Relaxed structures from a DFT study of interstitial H near the interface of Hf0.5Zr0.5O2/SiO2 on Si(001)

They can include metastable forms and reference structures, such as a clean host or a free molecule. Learned potentials proposed many of the starting structures, and made any amorphous part.

A periodic cell (H5Hf17O130Si122Zr16, charge +1), relaxed in r2SCAN:
290
Lattice="10.8885 0 0 0 10.8885 0 1.0861 -0.355 38.0228" pbc="T T T"
O 2.858 2.753 0.146
O 8.325 8.132 0.201
Si 9.467 9.29 0.25
Si 4.038 3.879 0.273
Si 1.599 1.75 0.41
Si 2.017 7.068 0.373
Si 4.117 9.406 0.389
Si 7.21 6.986 0.488
Si 7.522 1.817 0.558
Si 9.197 3.596 0.582
Si 0.254 8.173 1.522
Si 2.842 0.07 1.588
Si 5.687 2.808 1.632
Si 8.501 0.043 1.702
Si 3.045 5.486 1.713
Si 5.644 8.219 1.723
Si 0.112 2.789 1.842
Si 8.325 5.401 1.778
Si 4.286 1.399 2.946
Si 9.8 6.815 2.967
Si 1.545 9.554 2.974
Si 7.047 9.595 3.022
Si 6.941 4.125 3.138
Si 1.574 4.183 3.053
Si 4.359 6.829 3.112
Si 9.798 1.318 3.179
Si 2.945 2.759 4.345
Si 8.421 8.185 4.334
Si 5.643 0.052 4.353
Si 8.361 2.728 4.418
Si 0.226 5.519 4.415
Si 2.926 8.215 4.361
Si 0.276 -0.03 4.469
Si 5.664 5.491 4.511
Si 9.747 4.118 5.743
Si 4.301 9.571 5.731
Si 1.627 1.396 5.758
Si 6.991 1.384 5.754
Si 4.266 4.101 5.77
Si 1.578 6.876 5.754
Si 7.08 6.861 5.772
Si 9.75 9.514 5.76
Si 2.973 0.048 7.13
Si 8.375 0.009 7.07
Si 0.23 2.754 7.09
Si 5.65 2.752 7.111
Si 2.915 5.492 7.09
Si 8.411 5.476 7.132
Si 0.223 8.193 7.141
Si 5.681 8.217 7.095
Si 9.734 1.375 8.415
Si 4.302 6.835 8.426
Si 4.329 1.406 8.503
Si 1.575 4.136 8.455
Si 7.017 4.106 8.462
Si 9.766 6.83 8.505
Si 1.592 9.57 8.474
Si 7.042 9.569 8.469
Si 5.713 0.047 9.84
Si 11.082 0.039 9.797
Si 8.37 2.706 9.791
Si 2.964 2.816 9.811
Si 5.637 5.471 9.795
Si 2.981 8.205 9.804
Si 8.389 8.202 9.836
Si 11.116 5.46 9.852
Si 1.574 1.439 11.081
Si 9.707 4.065 11.138
Si 6.974 6.838 11.139
Si 7.051 1.388 11.247
Si 4.325 4.141 11.236
Si 1.625 6.841 11.161
Si 4.366 9.558 11.162
Si 9.737 9.582 11.204
Si 2.972 0.102 12.37
Si 8.266 5.389 12.432
Si 11.082 2.72 12.485
Si 11.163 8.219 12.484
Si 8.385 0.008 12.643
Si 5.683 2.757 12.606
Si 3.004 5.574 12.588
Si 5.71 8.204 12.582
Si 9.664 6.814 13.627
Si 1.692 9.621 13.738
Si 1.624 4.106 13.779
Si 4.302 1.336 13.873
Si 9.807 1.344 13.952
Si 6.991 4.128 14.013
Si 4.311 6.953 14.035
Si 7.055 9.526 14.066
Si 10.774 5.21 14.839
Si 2.69 2.514 15.097
Si 0.594 0.192 15.176
Si 8.681 2.963 15.19
Si 8.28 7.81 15.217
Si 3.392 8.85 15.159
Si 5.186 10.461 15.174
Si 5.874 5.79 15.332
O 1.599 1.41 15.601
O 9.788 4.159 15.608
O 7.109 6.799 15.721
H 11.283 6.362 16.058
O 3.167 3.269 16.446
O 8.181 2.218 16.547
H 5.447 -0.007 16.58
O 9.272 7.921 16.556
O 11.298 10.252 16.589
O 2.716 8.82 16.678
O 5.171 5.454 16.761
Si 10.464 7.094 17.254
Si 1.446 9.395 17.52
Si 2.691 3.322 17.998
O 6.602 3.674 17.951
O 10.092 5.771 18.032
O 0.607 8.064 17.989
Si 7.902 2.723 18.071
O 1.166 3.936 18.083
Si 5.38 4.708 18.183
O 9.336 3.353 18.543
O 2.731 1.836 18.603
O 3.913 4.171 18.661
Si 10.603 4.37 18.722
O 1.946 10.225 18.796
O 7.404 1.525 19.007
O 5.921 5.661 19.367
H 8.456 8.694 19.387
Si 2.09 0.749 19.61
O 8.547 7.884 19.902
O 0.598 1.306 19.955
O 6.706 10.092 20.064
Si 7.524 0.598 20.327
O 10.809 4.682 20.271
O 9.133 0.326 20.449
O 2.96 0.57 20.94
Si 6.401 5.258 20.874
Si 10.395 1.077 21.111
O 7.85 4.579 21.058
Si 9.064 8.096 21.437
Hf 6.015 8.822 21.417
O 5.307 4.211 21.497
O 6.407 6.712 21.614
O 10.325 8.989 21.625
O 7.074 1.252 21.715
O 3.247 5.767 21.729
O 10.027 2.453 21.949
Zr 9.724 4.519 21.881
O 4.161 8.237 21.97
O 2.883 3.14 22.203
O 9.263 6.644 22.167
O 1.55 7.72 22.179
Si 3.901 4.378 22.252
O 11.019 0.305 22.391
Si 3.008 7.194 22.44
O 7.8 8.696 22.364
O 5.36 10.315 22.643
Hf 3.171 1.049 22.862
O 11.306 4.835 23.204
Zr 0.677 9.236 23.185
O 2.563 9.979 23.346
Zr 7.56 6.665 23.513
Hf 6.582 0.855 23.619
O 4.909 1.965 23.658
O 1.596 1.829 23.788
O 3.833 4.599 23.912
O 6.45 5.005 23.892
Hf 10.432 1.554 24.02
O 8.858 4.876 24.017
O 8.411 1.966 24.068
O 3.312 7.201 24.114
Hf 1.846 3.835 24.237
O 5.837 7.612 24.186
Zr 4.413 9.21 24.212
O 11.478 7.822 24.738
O 10.623 10.633 24.816
Zr 10.429 6.013 24.853
O 8.76 7.473 24.923
O 6.236 10.149 24.958
O 3.704 0.333 25.131
Zr 7.506 3.61 25.103
Hf 5.008 5.909 25.069
O 10.985 3.096 25.318
O 6.578 1.671 25.621
O 1.4 5.467 25.552
Zr 4.533 2.209 25.83
O 2.694 3.022 25.973
O 5.575 4.022 26.01
Hf 2.139 7.32 26.099
O 3.691 8.766 26.122
O 6.727 6.244 26.376
O 3.761 6.048 26.604
O 8.615 9.747 26.631
O 9.798 5.978 26.731
Zr 6.808 10.621 26.85
O 1.448 0.79 26.936
Hf 8.295 7.579 26.913
Hf 10.514 10.444 26.871
O 7.993 3.733 27.003
O 1.244 9.116 26.956
Zr 3.004 10.47 27.006
O 9.924 1.475 27.12
Hf 0.913 2.728 27.23
O 4.706 0.859 27.433
O 6.509 8.763 27.65
Zr 6.489 4.91 27.98
O 1.881 6.869 28.138
O 9.934 7.91 28.17
O 7.282 1.116 28.276
O 10.384 3.907 28.304
O 2.234 3.748 28.417
Hf 8.873 2.49 28.49
O 4.892 3.624 28.51
Zr 3.338 5.462 28.593
O 8.007 6.161 28.652
Hf 9.941 5.84 28.882
O 5.202 6.379 28.948
O 2.75 9.698 28.979
O 10.592 10.333 28.958
Zr 11.693 8.504 29.087
Zr 5.602 1.864 29.298
O 0.895 1.853 29.45
O 7.285 3.453 29.499
Hf 5.764 8.307 29.491
O 5.401 10.44 29.735
O 3.719 1.478 29.984
O 11.073 6.908 30.239
Hf 2.337 2.934 30.305
O 9.24 1.869 30.386
O 2.897 5.071 30.482
O 7.374 8.183 30.48
Hf 3.6 10.34 30.618
Zr 10.871 0.477 30.698
O 9.529 4.671 30.831
O 4.395 8.446 30.99
O 0.885 9.35 31.004
O 5.823 2.501 31.346
Zr 7.901 3.239 31.517
O 1.961 0.85 31.704
O 1.025 3.667 31.744
Si 7.698 8.4 32.047
Si 10.559 4.495 32.054
O 3.471 3.339 32.184
O 7.059 4.954 32.166
Hf 11.15 7.845 32.248
O 9.158 7.842 32.319
O 9.865 0.108 32.417
O 2.38 7.198 32.363
O 7.449 9.952 32.404
Si 4.815 2.582 32.623
Zr 2.496 5.161 32.583
O 11.205 5.797 32.744
O 7.769 1.7 32.756
O 3.205 9.825 32.793
O 6.485 7.601 32.874
Si 8.382 0.24 33.04
O 4.269 1.096 33.013
Si 2.75 0.463 33.095
O 4.718 5.94 33.069
Hf 4.047 7.942 33.055
O 9.736 3.584 33.159
Si 6.365 5.946 33.201
O 5.433 3.319 33.941
O 11.203 8.718 34.028
O 1.924 0.77 34.414
O 2.414 5.206 34.545
O 7.186 5.833 34.606
O 8.222 0.053 34.66
Si 9.968 3.434 34.816
O 3.399 7.629 34.919
O 11.496 2.879 35.151
O 9.257 7.47 35.338
O 8.777 2.505 35.355
O 3.473 2.554 35.423
O 9.633 4.91 35.376
Si 1.946 1.959 35.526
Si 5.1 2.812 35.468
Si 10.75 8.15 35.456
O 6.18 1.584 35.639
Si 8.487 6.062 35.561
Si 2.429 6.473 35.551
Si 7.79 1.245 35.659
O 11.814 6.998 35.859
O 5.431 3.839 36.695
O 10.798 9.256 36.679
O 1.859 1.282 36.999
O 2.873 5.9 37.009
O 7.868 6.005 37.065
O 8.147 0.786 37.159
H 5.852 9.617 37.201
H 10.781 3.67 37.284
O 4.12 7.912 37.951

A periodic cell (H5Hf17O130Si122Zr16, charge +1), relaxed in r2SCAN:
290
Lattice="10.8885 0 0 0 10.8885 0 1.0861 -0.355 38.0228" pbc="T T T"
O 2.848 2.742 0.12
O 8.313 8.122 0.181
Si 4.029 3.864 0.282
Si 9.457 9.277 0.265
Si 1.591 1.74 0.409
Si 2.003 7.059 0.386
Si 4.098 9.397 0.41
Si 7.202 6.977 0.494
Si 7.508 1.807 0.571
Si 9.177 3.587 0.596
Si 0.236 8.157 1.543
Si 2.823 0.062 1.607
Si 5.668 2.79 1.647
Si 8.479 0.029 1.715
Si 3.027 5.471 1.721
Si 5.628 8.204 1.732
Si 0.098 2.774 1.841
Si 8.308 5.393 1.794
Si 4.263 1.39 2.971
Si 9.778 6.805 2.997
Si 1.523 9.544 2.994
Si 7.025 9.582 3.041
Si 1.552 4.168 3.065
Si 4.339 6.817 3.125
Si 9.779 1.308 3.189
Si 6.92 4.115 3.153
Si 5.62 0.038 4.378
Si 2.919 2.75 4.371
Si 8.341 2.718 4.435
Si 0.206 5.5 4.437
Si 2.905 8.201 4.381
Si 8.394 8.178 4.365
Si 0.249 -0.039 4.489
Si 5.639 5.479 4.53
Si 1.596 1.386 5.785
Si 6.97 1.377 5.776
Si 4.24 4.096 5.796
Si 9.722 4.105 5.772
Si 1.558 6.859 5.778
Si 7.047 6.85 5.802
Si 9.723 9.512 5.79
Si 4.274 9.557 5.76
Si 8.348 0.011 7.109
Si 5.623 2.744 7.133
Si 11.089 2.741 7.129
Si 2.898 5.485 7.13
Si 5.648 8.204 7.134
Si 2.938 0.032 7.157
Si 8.38 5.464 7.161
Si 11.08 8.173 7.158
Si 4.298 1.397 8.521
Si 9.701 1.375 8.473
Si 1.547 4.13 8.488
Si 6.982 4.098 8.494
Si 4.277 6.825 8.489
Si 9.729 6.824 8.535
Si 1.553 9.544 8.496
Si 7.011 9.564 8.501
Si 11.039 -0.006 9.83
Si 8.329 2.721 9.847
Si 2.936 2.799 9.836
Si 5.675 0.041 9.865
Si 5.629 5.461 9.858
Si 11.082 5.459 9.881
Si 2.931 8.195 9.854
Si 8.352 8.196 9.875
Si 1.541 1.397 11.077
Si 9.666 4.099 11.19
Si 1.563 6.837 11.219
Si 6.968 6.837 11.216
Si 4.329 9.557 11.194
Si 7.008 1.375 11.284
Si 4.295 4.123 11.272
Si 9.687 9.555 11.271
Si 2.943 0.102 12.408
Si 11.036 2.673 12.437
Si 2.94 5.532 12.607
Si 8.322 5.483 12.563
Si 5.655 8.203 12.623
Si 11.088 8.188 12.585
Si 8.308 -0.019 12.7
Si 5.656 2.744 12.653
Si 1.501 4.06 13.718
Si 1.642 9.623 13.758
Si 4.26 1.331 13.934
Si 9.759 1.346 13.941
Si 9.703 6.83 13.937
Si 6.992 4.149 14.012
Si 4.228 6.946 14.041
Si 6.971 9.502 14.151
Si 2.597 2.529 15.061
Si 10.909 5.2 15.082
Si 0.532 0.201 15.175
Si 8.701 3.007 15.181
Si 3.258 8.796 15.231
Si 5.072 10.421 15.248
Si 5.825 5.79 15.291
Si 8.199 7.865 15.451
O 1.545 1.405 15.622
O 9.817 4.105 15.727
O 7.027 6.779 15.801
H 0.812 5.832 16.164
O 3.014 3.334 16.419
O 8.106 2.247 16.518
O 11.182 10.28 16.592
H 5.35 -0.038 16.65
O 5.053 5.396 16.681
O 2.478 8.68 16.709
O 8.88 8.153 16.936
Si 1.271 9.389 17.55
Si 2.506 3.389 17.946
Si 7.739 2.732 17.996
O 6.346 3.554 17.983
O 0.956 3.948 18.039
O 9.973 5.964 17.98
Si 5.186 4.684 18.103
Si 9.753 7.566 18.171
O 11.204 8.271 18.233
O 2.624 1.93 18.606
O 9.039 3.599 18.567
O 3.701 4.275 18.637
Si 10.428 4.537 18.598
O 1.943 10.278 18.731
O 7.423 1.518 18.983
O 5.8 5.659 19.259
Si 2.043 0.776 19.56
O 8.968 7.808 19.607
H 8.156 4.259 19.914
O 11.432 1.285 19.95
O 6.635 10.118 20.026
O 10.671 4.76 20.18
Si 7.499 0.592 20.293
O 9.093 0.303 20.494
Si 6.292 5.28 20.742
O 7.803 4.558 20.784
O 2.921 0.61 20.907
Si 10.363 1.064 21.112
Si 9.19 8.034 21.198
Hf 5.998 8.84 21.353
O 5.326 4.19 21.463
O 6.421 6.688 21.504
O 10.399 8.944 21.581
O 7.044 1.283 21.673
O 3.301 5.773 21.707
O 10.047 2.477 21.933
Zr 9.928 4.541 21.936
O 4.156 8.25 21.917
O 9.284 6.59 22.01
O 7.876 8.623 22.067
O 2.899 3.153 22.218
Si 3.928 4.38 22.241
O 1.563 7.676 22.212
O 10.975 0.296 22.404
Si 3.041 7.194 22.425
O 5.394 10.319 22.616
Hf 3.191 1.047 22.815
O 11.445 4.874 23.158
Zr 0.693 9.226 23.168
O 2.584 9.981 23.32
Zr 7.643 6.719 23.407
Hf 6.605 0.877 23.579
O 4.929 1.972 23.636
O 1.621 1.816 23.772
O 6.546 5.057 23.821
O 3.897 4.613 23.894
O 8.949 4.887 23.931
Hf 10.466 1.537 24.038
O 8.449 1.97 24.034
O 3.383 7.214 24.094
O 5.913 7.653 24.074
Zr 4.447 9.231 24.187
Hf 1.928 3.809 24.255
O 11.521 7.811 24.743
O 10.67 10.614 24.815
Zr 10.487 6.007 24.874
O 8.807 7.471 24.867
O 6.285 10.166 24.924
Hf 5.09 5.945 25.02
O 3.75 0.333 25.116
Zr 7.56 3.625 25.059
O 11.031 3.128 25.294
O 1.461 5.465 25.547
O 6.626 1.692 25.59
Zr 4.598 2.209 25.826
O 5.64 4.043 25.926
O 2.75 3.013 25.965
Hf 2.209 7.322 26.084
O 3.755 8.772 26.104
O 6.767 6.273 26.34
O 3.836 6.048 26.561
O 8.659 9.744 26.602
O 9.824 5.978 26.712
Zr 6.848 10.624 26.825
O 1.49 0.793 26.914
Hf 8.337 7.594 26.886
O 1.301 9.118 26.943
Hf 10.561 10.439 26.871
O 8.044 3.748 26.954
Zr 3.046 10.471 26.992
O 9.964 1.48 27.085
Hf 0.952 2.729 27.233
O 4.769 0.84 27.407
O 6.556 8.771 27.629
Zr 6.532 4.917 27.932
O 1.958 6.882 28.118
O 9.985 7.913 28.14
O 7.33 1.122 28.243
O 10.419 3.92 28.282
O 4.949 3.599 28.41
O 2.278 3.749 28.395
Hf 8.911 2.495 28.468
Zr 3.389 5.458 28.566
O 8.038 6.181 28.615
Hf 9.968 5.846 28.883
O 5.252 6.37 28.92
O 10.633 10.334 28.943
O 2.792 9.714 28.971
Zr 0.854 8.504 29.081
Zr 5.649 1.865 29.278
O 0.927 1.861 29.413
O 7.325 3.467 29.462
Hf 5.801 8.307 29.475
O 5.456 10.455 29.72
O 3.76 1.492 29.944
O 11.121 6.906 30.212
Hf 2.369 2.938 30.294
O 9.279 1.88 30.355
O 2.961 5.061 30.452
O 7.406 8.178 30.464
Hf 3.658 10.357 30.607
Zr 10.907 0.483 30.688
O 9.558 4.691 30.808
O 4.437 8.456 30.967
O 0.902 9.354 30.992
O 5.845 2.532 31.316
Zr 7.93 3.253 31.502
O 1.993 0.863 31.67
O 1.05 3.684 31.711
Si 10.585 4.508 32.038
Si 7.73 8.398 32.033
O 7.085 4.962 32.147
O 3.49 3.337 32.171
O 2.413 7.205 32.338
O 9.191 7.836 32.29
Hf 11.182 7.858 32.258
O 9.891 0.123 32.393
O 7.487 9.952 32.379
Si 4.844 2.591 32.607
Zr 2.53 5.168 32.573
O 7.789 1.699 32.709
O 11.236 5.808 32.726
O 3.226 9.831 32.763
O 6.515 7.604 32.859
Si 8.407 0.246 33.022
O 4.303 1.09 32.958
O 4.744 5.947 33.044
Si 2.778 0.472 33.071
O 9.757 3.593 33.131
Hf 4.073 7.949 33.052
Si 6.391 5.949 33.191
O 5.452 3.321 33.928
O 11.205 8.733 34.024
O 1.945 0.778 34.381
O 2.446 5.216 34.523
O 8.241 0.064 34.637
O 7.203 5.831 34.594
Si 9.986 3.438 34.802
O 3.419 7.63 34.899
O 11.514 2.881 35.122
O 8.787 2.509 35.315
O 9.65 4.915 35.35
O 9.266 7.471 35.318
O 3.489 2.55 35.389
Si 1.962 1.957 35.514
Si 5.115 2.811 35.464
Si 2.447 6.476 35.547
Si 10.755 8.154 35.459
O 6.196 1.581 35.608
Si 8.501 6.062 35.562
Si 7.806 1.249 35.651
O 11.826 6.996 35.816
O 5.438 3.827 36.695
O 10.807 9.243 36.687
O 1.867 1.275 36.977
O 2.874 5.903 37.001
O 8.163 0.797 37.145
O 7.879 5.995 37.057
H 5.829 9.612 37.218
H 10.74 3.646 37.282
O 4.098 7.908 37.956

A periodic cell (H5Hf17O130Si122Zr16, charge +1), relaxed in r2SCAN:
290
Lattice="10.8885 0 0 0 10.8885 0 1.0861 -0.355 38.0228" pbc="T T T"
O 2.858 2.724 0.124
O 8.325 8.104 0.19
Si 4.035 3.851 0.282
Si 9.466 9.262 0.266
Si 1.598 1.726 0.407
Si 2.013 7.044 0.377
Si 4.111 9.381 0.413
Si 7.212 6.959 0.498
Si 7.518 1.794 0.56
Si 9.19 3.574 0.595
Si 0.25 8.143 1.542
Si 2.834 0.047 1.608
Si 5.681 2.777 1.645
Si 8.489 0.016 1.712
Si 3.036 5.457 1.721
Si 5.641 8.188 1.739
Si 0.11 2.759 1.845
Si 8.321 5.377 1.798
Si 4.279 1.374 2.972
Si 9.794 6.79 2.999
Si 1.539 9.528 2.998
Si 7.04 9.568 3.045
Si 1.567 4.152 3.069
Si 4.351 6.8 3.128
Si 9.791 1.292 3.191
Si 6.935 4.097 3.156
Si 5.637 0.024 4.383
Si 2.937 2.735 4.376
Si 8.357 2.702 4.441
Si 0.224 5.486 4.443
Si 2.921 8.186 4.387
Si 8.412 8.164 4.37
Si 5.655 5.463 4.534
Si 0.265 10.835 4.493
Si 1.615 1.37 5.792
Si 6.989 1.36 5.785
Si 4.26 4.079 5.804
Si 9.741 4.089 5.779
Si 1.577 6.843 5.787
Si 7.066 6.834 5.808
Si 4.293 9.541 5.767
Si 9.743 9.496 5.798
Si 8.37 -0.005 7.119
Si 0.223 2.727 7.138
Si 5.646 2.728 7.144
Si 2.92 5.47 7.14
Si 5.67 8.19 7.143
Si 2.96 0.016 7.166
Si 8.402 5.449 7.17
Si 0.214 8.159 7.169
Si 4.322 1.38 8.533
Si 9.726 1.359 8.484
Si 1.571 4.114 8.5
Si 7.009 4.081 8.507
Si 4.301 6.809 8.5
Si 9.753 6.807 8.546
Si 1.578 9.529 8.509
Si 7.036 9.547 8.512
Si 11.066 -0.019 9.844
Si 5.703 0.027 9.88
Si 8.359 2.706 9.863
Si 2.961 2.783 9.85
Si 5.656 5.446 9.87
Si 11.109 5.444 9.897
Si 2.958 8.179 9.868
Si 8.378 8.18 9.889
Si 1.569 1.381 11.096
Si 9.7 4.08 11.21
Si 1.592 6.823 11.237
Si 6.996 6.818 11.231
Si 4.358 9.541 11.209
Si 7.039 1.359 11.302
Si 4.324 4.107 11.285
Si 9.717 9.539 11.285
Si 2.972 0.085 12.426
Si 11.074 2.658 12.466
Si 2.972 5.514 12.625
Si 8.353 5.464 12.578
Si 5.689 8.188 12.639
Si 11.119 8.178 12.604
Si 8.343 -0.035 12.718
Si 5.684 2.729 12.669
Si 1.542 4.045 13.751
Si 1.675 9.612 13.783
Si 9.736 6.811 13.95
Si 4.292 1.312 13.952
Si 9.795 1.326 13.966
Si 7.031 4.121 14.032
Si 4.258 6.934 14.058
Si 7.007 9.484 14.169
Si 2.644 2.515 15.098
Si 10.939 5.186 15.103
Si 0.573 0.192 15.209
Si 8.734 2.976 15.218
Si 5.873 5.78 15.286
Si 3.291 8.783 15.257
Si 5.108 10.405 15.267
Si 8.242 7.848 15.469
O 1.582 1.401 15.661
O 9.848 4.088 15.729
O 7.059 6.769 15.841
H 0.833 5.825 16.186
O 3.099 3.305 16.461
O 8.151 2.216 16.554
O 11.222 10.262 16.619
H 5.387 -0.051 16.669
O 5.118 5.399 16.712
O 2.515 8.662 16.736
O 8.92 8.119 16.957
Si 1.308 9.372 17.583
Si 2.569 3.364 17.986
O 6.491 3.583 17.995
O 10.003 5.929 18.007
Si 7.877 2.713 18.06
O 1.062 3.986 18.078
Si 5.253 4.577 18.057
Si 9.796 7.532 18.197
O 11.24 8.248 18.259
O 9.23 3.48 18.548
O 2.668 1.909 18.645
O 3.817 4.218 18.679
Si 10.502 4.517 18.652
O 1.982 10.261 18.758
H 6.502 6.327 18.877
O 7.426 1.52 19.019
O 5.924 5.649 19.264
Si 2.063 0.759 19.598
O 8.969 7.772 19.613
O 11.44 1.263 19.939
O 6.61 10.119 20.063
O 10.762 4.788 20.217
Si 7.499 0.585 20.326
O 9.093 0.285 20.485
Si 6.414 5.231 20.932
O 2.923 0.612 20.951
O 7.844 4.564 21.034
Si 10.361 1.054 21.098
Si 9.207 8.057 21.205
O 5.244 4.219 21.372
O 6.394 6.751 21.445
Hf 5.971 8.905 21.452
O 10.411 8.995 21.522
O 7.053 1.256 21.714
O 3.252 5.819 21.655
Zr 9.781 4.52 21.849
O 4.112 8.289 21.817
O 10.027 2.458 21.916
O 9.333 6.646 22.057
O 7.891 8.645 22.07
O 2.864 3.18 22.195
Si 3.867 4.427 22.2
O 1.533 7.719 22.193
O 10.976 0.309 22.401
Si 3.015 7.246 22.378
O 5.284 10.413 22.653
Hf 3.207 1.088 22.856
O 11.333 4.827 23.177
Zr 0.672 9.264 23.151
Zr 7.646 6.766 23.389
O 2.565 10.011 23.366
Hf 6.545 0.933 23.625
O 4.908 2.056 23.671
O 6.479 5.125 23.732
O 1.601 1.837 23.769
O 3.841 4.69 23.841
Hf 10.437 1.584 24.004
O 8.404 2.035 24.039
O 8.879 4.938 23.955
O 5.882 7.729 23.984
O 3.362 7.275 24.054
Hf 1.89 3.836 24.22
Zr 4.404 9.295 24.23
O 11.494 7.847 24.719
O 10.625 -0.223 24.805
Zr 10.462 6.031 24.818
O 8.785 7.516 24.853
O 6.287 10.182 24.918
Zr 7.519 3.685 25.004
Hf 5.048 6.005 24.954
O 3.762 0.375 25.169
O 11.011 3.128 25.301
O 1.433 5.496 25.516
O 6.584 1.714 25.637
O 5.616 4.116 25.843
O 2.728 3.044 25.944
Zr 4.601 2.286 26.02
Hf 2.163 7.347 26.048
O 3.726 8.773 26.119
O 6.739 6.298 26.28
O 3.802 6.066 26.528
O 8.644 9.742 26.611
O 9.814 6.013 26.684
Zr 6.819 10.623 26.826
O 1.48 0.812 26.927
O 8.012 3.76 26.917
Hf 8.318 7.599 26.866
O 1.258 9.132 26.937
Hf 10.531 10.471 26.851
Zr 3.023 10.475 27.006
O 9.955 1.505 27.097
Hf 0.934 2.745 27.208
O 4.796 0.72 27.463
O 6.526 8.761 27.635
Zr 6.485 4.893 27.848
O 4.998 3.34 28.128
O 1.898 6.897 28.094
O 9.932 7.913 28.168
O 7.362 1.084 28.258
O 10.407 3.943 28.268
Hf 8.882 2.527 28.449
O 2.296 3.746 28.381
Zr 3.296 5.507 28.529
O 7.989 6.155 28.565
Hf 9.927 5.86 28.865
O 5.206 6.306 28.889
O 10.604 10.35 28.935
O 2.766 9.698 28.977
Zr 11.69 8.524 29.079
Zr 5.671 1.773 29.289
O 0.914 1.877 29.418
O 7.266 3.465 29.443
Hf 5.779 8.255 29.465
O 5.462 10.425 29.771
O 3.75 1.472 29.938
O 11.101 6.904 30.206
O 9.258 1.911 30.339
Hf 2.369 2.929 30.285
O 2.988 5.044 30.433
O 7.372 8.125 30.47
Hf 3.642 10.337 30.607
Zr 10.882 0.502 30.675
O 9.524 4.701 30.799
O 4.407 8.417 30.947
O 11.75 9.361 30.99
O 5.809 2.551 31.307
Zr 7.897 3.264 31.48
O 1.979 0.859 31.67
O 1.033 3.703 31.675
Si 10.561 4.511 32.02
Si 7.705 8.392 32.031
O 3.456 3.324 32.186
O 7.076 4.972 32.153
O 2.392 7.201 32.331
O 9.169 7.839 32.294
Hf 11.159 7.856 32.251
O 7.469 9.953 32.348
O 9.867 0.143 32.382
Si 4.822 2.592 32.607
Zr 2.505 5.166 32.555
O 7.754 1.703 32.685
O 11.212 5.805 32.719
O 3.22 9.825 32.751
O 6.494 7.61 32.877
Si 8.379 0.253 33
O 4.294 1.087 32.961
O 4.73 5.942 33.044
Hf 4.058 7.938 33.043
Si 2.768 0.468 33.065
O 9.752 3.583 33.118
Si 6.376 5.951 33.2
O 5.437 3.32 33.928
O 11.195 8.723 34.023
O 1.943 0.766 34.384
O 2.432 5.209 34.508
O 8.211 0.062 34.615
O 7.188 5.829 34.604
Si 9.98 3.428 34.786
O 3.405 7.624 34.892
O 11.506 2.869 35.118
O 8.781 2.498 35.301
O 9.641 4.903 35.341
O 9.259 7.461 35.325
O 3.48 2.547 35.395
Si 1.956 1.948 35.512
Si 5.106 2.808 35.463
Si 2.438 6.465 35.537
Si 10.749 8.142 35.457
Si 7.797 1.244 35.641
O 6.188 1.58 35.612
Si 8.494 6.05 35.562
O 11.818 6.982 35.818
O 5.433 3.823 36.696
O 10.807 9.23 36.688
O 1.867 1.267 36.979
O 2.876 5.894 36.991
O 8.168 0.789 37.134
O 7.885 5.977 37.064
H 5.847 9.597 37.225
H 10.756 3.639 37.284
O 4.115 7.89 37.956
